Simulation summary

Compound, Space group, Case, Theory, Result
Nb3W2Mo2, Fmm2, +2.25% biaxial strain in the (001) plane, PET-OMat-S (machine-learned potential), volume per atom 17.2 Å3/atom
L21 Ni2MgSn, -, -, DFT (PBEsol), electronic density of states near the Fermi level (within about 0.2 eV) 0.492 states/eV per atom; mean Fermi velocity ⟨v_F⟩ 6.571 10⁵ m/s; G_Hill 53.21 GPa; isotropic Young's modulus in the Voigt–Reuss–Hill (VRH) scheme 140.4 GPa; stiffness matrix element C11 162.2 GPa; stiffness matrix element C12 112.9 GPa